DFT results

RbSm2Ag3Se5 [Cmcm] by r2SCAN+rVV10 -> electron density-of-states effective mass 0.23 mₑ, effective density of states for electrons at T = 300 K 2.7e+18 cm^-3, CB1–CB2 separation 0.43 eV, valence-band hole effective mass 0.53 mₑ, m_h* (DOS) 0.72 mₑ, N_v at 300 K 1.5e+19 cm^-3
Li6MnBr8 [Fm-3m] by r2SCAN+U -> electron density-of-states effective mass 6.9 mₑ, effective density of states for electrons at T = 300 K 4.6e+20 cm^-3, CB1–CB2 separation within the CBM spin channel 0.00 eV, valence-band hole effective mass 1.8 mₑ, m_h* (DOS) 2.6 mₑ, N_v at 300 K 1.1e+20 cm^-3
NaCaMnBr5 [C2/c] by r2SCAN+U+rVV10 -> electron density-of-states effective mass 0.41 mₑ, effective density of states for electrons at T = 300 K 6.7e+18 cm^-3, CB1–CB2 separation within the CBM spin channel 0.10 eV, valence-band hole effective mass 3.9 mₑ, m_h* (DOS) 4.0 mₑ, N_v at 300 K 2e+20 cm^-3
beryllium oxide (BeO) [P6_3/m] by r2SCAN -> electron density-of-states effective mass 0.65 mₑ, effective density of states for electrons at T = 300 K 1.3e+19 cm^-3, CB1–CB2 separation 2.78 eV, valence-band hole effective mass 4.4 mₑ, m_h* (DOS) 14 mₑ, N_v at 300 K 1.3e+21 cm^-3
Rb2Hg2CrBr4 [I4/mmm] by r2SCAN+rVV10 -> electron density-of-states effective mass 6.1 mₑ, effective density of states for electrons at T = 300 K 3.8e+20 cm^-3, CB1–CB2 separation within the CBM spin channel 0.00 eV, valence-band hole effective mass 1.1 mₑ, m_h* (DOS) 1.2 mₑ, N_v at 300 K 3.3e+19 cm^-3
Fr2AmTe3O12 [R-3m] by r2SCAN -> electron density-of-states effective mass 5.8 mₑ, effective density of states for electrons at T = 300 K 3.5e+20 cm^-3, CB1–CB2 separation within the CBM spin channel 0.02 eV, valence-band hole effective mass 13 mₑ, m_h* (DOS) 8.3 mₑ, N_v at 300 K 6e+20 cm^-3
barium triselenide (BaSe3) [Pc] by r2SCAN+rVV10 -> electron density-of-states effective mass 1.5 mₑ, effective density of states for electrons at T = 300 K 4.8e+19 cm^-3, CB1–CB2 separation 0.02 eV, valence-band hole effective mass 0.73 mₑ, m_h* (DOS) 1.1 mₑ, N_v at 300 K 2.8e+19 cm^-3
Na5InCl8 [Cmmm] by r2SCAN+rVV10 -> electron density-of-states effective mass 0.99 mₑ, effective density of states for electrons at T = 300 K 2.5e+19 cm^-3, CB1–CB2 separation 2.34 eV, valence-band hole effective mass 2.9 mₑ, m_h* (DOS) 3.6 mₑ, N_v at 300 K 1.7e+20 cm^-3
Ag2UBr6 [R-3] by r2SCAN+U -> electron density-of-states effective mass 14 mₑ, effective density of states for electrons at T = 300 K 1.3e+21 cm^-3, CB1–CB2 separation within the CBM spin channel 0.00 eV, energy offset to the CBM of the other spin channel 1.03 eV, valence-band hole effective mass 3.6 mₑ, m_h* (DOS) 5.8 mₑ
KAgPuSe3 [Cmcm] by r2SCAN+rVV10 -> electron density-of-states effective mass 7.3 mₑ, effective density of states for electrons at T = 300 K 4.9e+20 cm^-3, CB1–CB2 separation within the CBM spin channel 0.00 eV, valence-band hole effective mass 1.8 mₑ, m_h* (DOS) 2.9 mₑ, N_v at 300 K 1.2e+20 cm^-3
Cs2CuICl6 [I4/mmm] by r2SCAN+rVV10 -> electron density-of-states effective mass 1.1 mₑ, effective density of states for electrons at T = 300 K 2.8e+19 cm^-3, CB1–CB2 separation 1.76 eV, valence-band hole effective mass 0.51 mₑ, m_h* (DOS) 3.6 mₑ, N_v at 300 K 1.7e+20 cm^-3
NaTlO2 [R-3m] by r2SCAN -> electron density-of-states effective mass 0.26 mₑ, effective density of states for electrons at T = 300 K 3.4e+18 cm^-3, CB1–CB2 separation 4.69 eV, valence-band hole effective mass 2.7 mₑ, m_h* (DOS) 5.3 mₑ, N_v at 300 K 3.1e+20 cm^-3
AgCoCrF6 [P-31c] by r2SCAN+U -> electron density-of-states effective mass 10 mₑ, effective density of states for electrons at T = 300 K 8.3e+20 cm^-3, CB1–CB2 separation within the CBM spin channel 0.00 eV, energy offset to the CBM of the other spin channel 0.16 eV, valence-band hole effective mass 7.1 mₑ, m_h* (DOS) 6.8 mₑ
Cs5RbH6 [C2/m] by r2SCAN+rVV10 -> electron density-of-states effective mass 0.93 mₑ, effective density of states for electrons at T = 300 K 2.2e+19 cm^-3, CB1–CB2 separation 0.73 eV, valence-band hole effective mass 0.82 mₑ, m_h* (DOS) 1.9 mₑ, N_v at 300 K 6.6e+19 cm^-3
Na4Dy3PuS8 [R-3m] by r2SCAN -> electron density-of-states effective mass 9.2 mₑ, effective density of states for electrons at T = 300 K 7e+20 cm^-3, CB1–CB2 separation within the CBM spin channel 0.03 eV, energy offset to the CBM of the other spin channel 0.48 eV, m_h* (DOS) 13 mₑ, N_v at 300 K 1.2e+21 cm^-3
BaZnWF7 [P2_1/c] by r2SCAN+U -> electron density-of-states effective mass 0.54 mₑ, effective density of states for electrons at T = 300 K 9.9e+18 cm^-3, CB1–CB2 separation within the CBM spin channel 1.16 eV, m_h* (DOS) 34 mₑ, N_v at 300 K 5.1e+21 cm^-3, energy separation to the next valence band of the same spin 0.00 eV
Ba2HBr2F [P-4m2] by r2SCAN+rVV10 -> electron density-of-states effective mass 0.58 mₑ, effective density of states for electrons at T = 300 K 1.1e+19 cm^-3, CB1–CB2 separation 0.87 eV, valence-band hole effective mass 3.1 mₑ, m_h* (DOS) 4.4 mₑ, N_v at 300 K 2.3e+20 cm^-3
Zn4P6ON12 [I-43m] by r2SCAN -> electron density-of-states effective mass 1.5 mₑ, effective density of states for electrons at T = 300 K 4.8e+19 cm^-3, CB1–CB2 separation 1.22 eV, valence-band hole effective mass 2.5 mₑ, m_h* (DOS) 8.6 mₑ, N_v at 300 K 6.4e+20 cm^-3
RbHgClF2 [P4/mmm] by r2SCAN -> electron density-of-states effective mass 0.30 mₑ, effective density of states for electrons at T = 300 K 4.1e+18 cm^-3, valence-band hole effective mass 0.68 mₑ, m_h* (DOS) 1.3 mₑ, N_v at 300 K 3.6e+19 cm^-3, energy separation between the two highest valence bands 0.10 eV
TaMnRuSn [F-43m] by r2SCAN -> electron density-of-states effective mass 0.73 mₑ, effective density of states for electrons at T = 300 K 1.6e+19 cm^-3, CB1–CB2 separation 0.40 eV, valence-band hole effective mass 0.46 mₑ, m_h* (DOS) 0.91 mₑ, N_v at 300 K 2.2e+19 cm^-3
Li2HgI4 [I-42m] by r2SCAN+rVV10 -> electron density-of-states effective mass 0.53 mₑ, effective density of states for electrons at T = 300 K 9.7e+18 cm^-3, CB1–CB2 separation 2.20 eV, valence-band hole effective mass 1.3 mₑ, m_h* (DOS) 2.1 mₑ, N_v at 300 K 7.4e+19 cm^-3
Mg6MnFeO8 [P4/mmm] by r2SCAN+U -> electron density-of-states effective mass 0.35 mₑ, effective density of states for electrons at T = 300 K 5.2e+18 cm^-3, CB1–CB2 separation within the CBM spin channel 0.71 eV, valence-band hole effective mass 6.7 mₑ, m_h* (DOS) 7.1 mₑ, N_v at 300 K 4.8e+20 cm^-3
Ga3AlO6 [P-1] by r2SCAN -> electron density-of-states effective mass 0.31 mₑ, effective density of states for electrons at T = 300 K 4.2e+18 cm^-3, CB1–CB2 separation 2.80 eV, valence-band hole effective mass 3.9 mₑ, m_h* (DOS) 6.5 mₑ, N_v at 300 K 4.2e+20 cm^-3
CsTbBeSe3 [Cmcm] by r2SCAN+rVV10 -> electron density-of-states effective mass 0.74 mₑ, effective density of states for electrons at T = 300 K 1.6e+19 cm^-3, CB1–CB2 separation 0.30 eV, valence-band hole effective mass 0.68 mₑ, m_h* (DOS) 1.4 mₑ, N_v at 300 K 4e+19 cm^-3